First-principles data

compound  symmetry  method  volume [Å³ per atom]
CoNiSi4  P4/mmm  GFN1-xTB (tight binding)  14.2
ordered Zn0.25Cd0.75Se  Cm  PET-OMAD-S (machine-learned potential)  26.6